DFT results

## amorphous SiO2 with 4.1 Si-CH3 per nm², C atom (in C2H4; bonded to 2 H and C, and to Si of the surface) of reacted C2H4 (turned into C3H7 (with CH3 from the slab, on Si)), coverage 0.69 per nm²
PBEsol ΔSCF on r2SCAN+rVV10 geometries results
remark: its lab check passed, but had no case like this; one small patch, and a learned potential made the glass; other products may be lower
C 1s binding energy (referenced to the vacuum level of the adsorbate-free surface, calibrated to one measured line): 289.41 eV

## HCHO adsorbed on the Mo (111) facet
rev-vdW-DF2 results
remark: this method missed its lab check
adsorption energy E_ads (negative = bound): -2.20 eV
formation energy relative to CH₄(g), H₂O(g) and H₂(g): 0.14 eV

## isolated neutral Hf–Ir atom pair, most stable electronic state found
scalar-relativistic r2SCAN results
ΔE from the lowest to the next-lowest electronic configuration found at R = 1 Å: 0.13 eV
ΔE from the lowest to the next-lowest electronic configuration found at R = 1.1 Å: 0.28 eV
ΔE from the lowest to the next-lowest electronic configuration found at R = 1.2 Å: 0.04 eV
ΔE from the lowest to the next-lowest electronic configuration found at R = 1.3 Å: 0.22 eV
ΔE from the lowest to the next-lowest electronic configuration found at R = 1.4 Å: 0.49 eV
ΔE from the lowest to the next-lowest electronic configuration found at R = 1.5 Å: 0.77 eV

## cubic elemental ruthenium in #225, Te substituting for Ru at the (111) coherent twin boundary
RPBE on r2SCAN geometries results
remark: not checked against measurements; the reference site may not be converged
E_seg at the site nearest the fault plane, negative for binding: 0.424 eV
segregation energy at the lowest-energy site near the fault (negative = bound): 0.007 eV

## a 3-atom W cluster on bare CoSi2(111), ending in a Si-Co-Si trilayer, lowest flat-lying form
r2SCAN+rVV10 results
minimum W–W distance within the cluster: 2.64 Å
shortest distance to a surface Si atom: 2.50 Å
q_B(cluster): 1.05 e
total Hirshfeld spin moment of the cluster: 0.1 Bohr magnetons
cluster/support interaction energy with the isolated cluster kept at its adsorbed geometry (positive for attraction): 14.63 eV

## Si(110) with a monolayer of H (one on each outermost Si atom), etch step (*Si)(*SiH)SiF2 → the surface without it + SiF2(g) (SiF2 leaving; once the site has reacted with 1 HF), 1.25 nm² supercell
r2SCAN+rVV10 results
remark: this method missed its lab check on desorption
rxn energy (to sep. products): 1.99 eV
energy required to desorb the volatile reaction product: 0.30 eV

## isolated slab with 2 metal-atom layers built from bulk ferroelectric Pca21 HfO₂ in the (111) orientation, polar axis [001], positive face: F⁻ added, negative face: O → F, 1 each per 45 Å²
PBEsol on r2SCAN+rVV10 geometries results
remark: not checked against measurements
surface energy γ (mean of both faces, relative to the crystal and free HF and H2O at 0 K): 0.82 J m⁻²
energy with respect to the bulk monoclinic (P21/c) phase and isolated HF and H₂O molecules at 0 K: 635.9 meV per cation
energy of the parent bulk crystal relative to the bulk monoclinic (P21/c) phase: 60.0 meV per cation
ΔE per added surface charge pair vs. the bare slab (HF consumed, H₂O released, ΔE < 0 is favorable): -2.591 eV
vacuum level of the positively polarized surface relative to the negatively polarized surface: 0.58 eV

## the reaction Rh(CH2CHCHCH2)(Cp)* → Rh(Cp)* + CH2CHCHCH2* on Rh(111)
optB88-vdW//rev-vdW-DF2 results
remark: the same calculation in rev-vdW-DF2 missed its lab check; DFT didn't follow the whole path
barrier height from the adsorbed reactant to the transition state: 0.53 eV
transition-state energy relative to the gas-phase reactant: -2.27 eV

## transition state of the gas-phase oxidative addition IrCp(CO) + SiH4 → IrH(SiH3)Cp(CO), reaction in the triplet state
ωB97X-D3(BJ) results
distance between the Si and H atoms of the bond being broken: 1.67 Å
Mayer bond index of the breaking Si···H bond: 0.61
interatomic distance R(Ir-Si) of the incipient bond: 2.40 Å
Mayer bond index for the forming Ir-Si bond: 0.60
interatomic distance R(Ir-H) of the incipient bond: 1.75 Å
Mayer bond index for the forming Ir-H bond: 0.37

## InGaZnO₄ (amorphous), O atom (bonded to 1 In and 2 Ga; 3.57 Å from the defect) at interstitial H (charge -1; as a hydroxyl; nearest metals Zn at 2.4 Å, Ga at 2.5 Å, Ga at 2.5 Å, In at 2.7 Å and Zn at 3.2 Å)
r2SCAN results
remark: not checked against measurements; a learned potential made the glass; metals trap two of the electrons, and in HSE06 such forms are almost never as stable as charge +1; includes a lasting rearrangement of the glass; without the cell's charged background, about 0.2 eV higher per unit of positive charge; with the core hole its sign may differ
initial-state O 1s core-level binding energy shift relative to the O average in the defect-free film: -0.05 eV
O 1s binding energy shift without final-state effects, relative to the same atom in the absence of the defect: 0.03 eV

## wurtzite Al₀.₆₇Sc₀.₃₃N containing 8.33 at.% gallium relative to total cations, (0001) thin film under -3% biaxial strain, one quasirandom Al₂₈Sc₁₆Ga₄N₄₈ supercell
PBEsol results
remark: not checked against measurements
static dielectric constant perpendicular to c at fixed strain: 9.91
static k value along c at fixed strain: 11.95

## 3-cation-layer free-standing (110) slab of NaCl-type GaN (Fm-3m), uncovered surfaces
r2SCAN+rVV10 results
remark: not checked against measurements
average bond length in cation layer 1 from the surface (averaged over both surfaces): 2.093 Å
average bond length in cation layer 2 from the surface (averaged over both surfaces): 2.070 Å

## w-aluminium nitride, tin incorporated on the aluminum sublattice, defects of charge -1 at 1×10²⁰ cm⁻³, no scattering by free electrons or holes, mean over crystal directions
PBEsol (partly with r2SCAN force constants) + T-matrix and Boltzmann transport results
remark: the same calculation in r2SCAN missed its lab check on dopants that give free carriers; the defect's scattering is probably a little low
LTC at 300 K with a 20 nm boundary MFP: 25.3 W/(m K)
LTC at 300 K with a 100 nm boundary MFP: 47.0 W/(m K)
LTC at 300 K with a 1000 nm boundary MFP: 64.6 W/(m K)

## bare TiN(100), bis(ethylcyclopentadienyl)ruthenium adsorbed on a full inhibitor layer of aniline (bound by aniline → C6H6N* + ½ H2; 4.5 per nm²), less one molecule per cell,, 1.78 nm² cell, gas at 10 Pa
transition-state theory on optB88-vdW//r2SCAN+rVV10 results
remark: not checked against measurements; its electronic state is in doubt; with estimated vibrations
log10 of the equilibrium fractional coverage by the intact molecule at 250 °C, ignoring reactions: -5.0

## H interstitial in amorphous Ga-Zn-O (Ga:Zn = 1:2), mean across sites
HISS results
remark: a learned potential made the glass; not checked against measurements
level depth E_C − ε(+1/-1) with charge -1 limited to the hydride form: -0.11 eV

## monolayer of NbOBr₂ isostructural with NbOI₂, biaxial strain of +2%, optimized from a polar starting geometry
r2SCAN+rVV10 results
remark: not checked against measurements
valence band maximum relative to the vacuum above (at X): -5.900 eV
conduction band edge at Y with respect to the vacuum level above the slab: -4.706 eV

## adsorbed MoO₂Cl₂ on the Si₀.₅Ge₀.₅(100)-2×1 surface with singly Cl-terminated dimers (one Cl per dimer atom), non-dissociative adsorption, θ = 0.82 nm⁻²
ωB97M-V//r2SCAN+rVV10 results
remark: not checked against measurements; one random arrangement of the alloy; at best metastable, as a reacted form is lower in r2SCAN+rVV10
adsorption energy (negative if bound): -0.45 eV

## a 2-atom Ir cluster on bare RuAl(110), lowest form found, unreacted with the surface
r2SCAN+rVV10 results
remark: this method missed its lab check; the program warned about an electronic state; the slab's magnetism may be an artefact
energy gain per atom on clustering of isolated adatoms (positive if clustering is favourable): 0.42 eV
single-atom removal energy, referenced to an isolated adatom on the surface: 0.84 eV
ΔE per atom relative to bulk metal: 1.10 eV
average energy per atom needed to remove all atoms of the cluster from the surface to vacuum as free atoms: 6.48 eV

## free pair of neutral hafnium atoms, energies in the center-of-mass system, collision at zero impact parameter, lowest state found
scalar-relativistic r2SCAN results
remark: not checked against measurements; lacks spin-orbit coupling, which matters here
distance of closest approach at 1 eV: 1.892 Å
distance of closest approach at 3 eV: 1.807 Å
distance of closest approach at 10 eV: 1.638 Å
distance of closest approach at 30 eV: 1.438 Å
distance of closest approach at 100 eV: 1.189 Å

## ZrN in Fm-3m, randomly placed Al atoms on Zr sites, 5.8 per 100 lattice sites, or 12% of the Zr sites
PBEsol results
N(E_F): 0.31 states/(eV atom)

## aqueous [Au(C2H3N3)(H2O)3]³⁺, square planar, singlet, ligand bound by 1 ring N, protonated at ring N; ligand, in any protonation state: 1,2,4-triazole
ωB97M-V/SMD//B3LYP-D4 with no outer waters results
Au–N(ring) Wiberg bond index: 0.51
min. Au–O(aqua) Wiberg bond order (WBO): 0.33
greatest Au–O_w Wiberg index among the water ligands: 0.42

## S substituting for Ti at the coincidence interface of C54 TiSi2(001) with Si-terminated 3C-SiC(111), substituting for Ti 1.3 Å from the interface plane, one solute atom per 0.59 nm², matched at 3:7 surface cells, rotated by 10.7°, SiC strained by 1.6% and 1%, with a the shortest axis and c the longest
r2SCAN results
remark: not checked against measurements; an idealized interface, with no sites tried inside the SiC; the solute relaxes over 1 Å off that site
solute segregation energy, referenced to a substitutional site in bulk TiSi₂ (negative values favour segregation): -2.78 eV

## the gas-phase dissociative electron attachment e⁻ + AgI → Ag⁻ + I
r2SCAN-D4//ωB97X-D3(BJ) results
remark: not checked against measurements; includes a large, rough spin-orbit shift
thermochemical reaction threshold ΔE(0 K): 1.21 eV

## NiCp2 adsorbed on bare anatase TiO2(101), non-dissociative adsorption, θ = 0.86 nm⁻²
r2SCAN+rVV10 results
remark: not checked against measurements; the gap nearly closes, so it's sensitive to the cell and method
adsorption energy (negative if bound): -0.76 eV